BN (P-6m2), C substituting for N (site 1 of 2), 12.5% C
functional: rev-vdW-DF2
M_tot per cell: 1 Bohr magnetons
maximum spin magnetic moment on a single atom: 0.266 Bohr magnetons

K2MnV2O7 (P-421m), neutral V vacancy, 24-atom cell
functional: GGA-PBE
M_tot per cell: 9 Bohr magnetons
maximum spin magnetic moment on a single atom: 4.254 Bohr magnetons

ordered MoS₀.₂₅Se₁.₇₅ (P3m1), neutral Se-on-Mo antisite defect (site 1 of 4), periodic cell with 36 atoms
functional: r²SCAN+D3(BJ)
M_tot per cell: 0.083 Bohr magnetons
maximum spin magnetic moment on a single atom: 0.033 Bohr magnetons

Ge7Si5 (P3m1), As substituting for Si (site 2 of 5), 1 in 15
functional: RPBE
remark: doubtful
M_tot per cell: 0.308 Bohr magnetons
maximum spin magnetic moment on a single atom: 0.022 Bohr magnetons

GeSi5 (P3m1), neutral Ge vacancy, 24-atom cell
functional: GGA-PBEsol
remark: doubtful
M_tot per cell: 0.183 Bohr magnetons
maximum spin magnetic moment on a single atom: 0.027 Bohr magnetons

GaAl₃In₂N₆ (P3m1), Zn dopant on a Ga site, on 1 of 4 sublattice sites
functional: GGA-PBE
remark: doubtful
M_tot per cell: 0.246 Bohr magnetons
maximum spin magnetic moment on a single atom: 0.028 Bohr magnetons

GeSi₂N₄ (P2₁/m), O dopant on a N site (site 3 of 4), on 1 of 16 sublattice sites
functional: GGA-PBE
M_tot per cell: 1 Bohr magnetons
maximum spin magnetic moment on a single atom: 0.744 Bohr magnetons

MgCd₂Te₃ (P3m1), As dopant on a Te site (next to 4 Cd), on 1 of 12 sublattice sites
functional: HSE
remark: doubtful: a missing or small moment may come from starting with too little spin, or none
M_tot per cell: 0.000 Bohr magnetons
maximum spin magnetic moment on a single atom: 0.000 Bohr magnetons

GaAlO₃ (R3c), neutral missing Ga atom, periodic cell with 40 atoms
functional: r²SCAN+rVV10
M_tot per cell: 3 Bohr magnetons
maximum spin magnetic moment on a single atom: 0.476 Bohr magnetons

TiBrCl (P4/nmm), neutral missing Cl atom, periodic cell with 24 atoms
functional: GGA-PBEsol
M_tot per cell: 17 Bohr magnetons
maximum spin magnetic moment on a single atom: 1.925 Bohr magnetons

hercynite (FeAl₂O₄), Au dopant on a Fe site, on 1 of 4 sublattice sites
functional: r²SCAN
M_tot per cell: 3.976 Bohr magnetons
maximum spin magnetic moment on a single atom: 3.491 Bohr magnetons

marcasite FeS2 (Pnnm), neutral Fe vacancy, 48-atom cell
functional: r²SCAN
M_tot per cell: 2 Bohr magnetons
maximum spin magnetic moment on a single atom: 0.627 Bohr magnetons